Zr5CoAu2 (Pbam) by r²SCAN => ΔEf -0.36 eV/atom
C₃₀H₃₈N₆O₂ (#2) by r2SCAN+rVV10 => ΔEf -0.08 eV/atom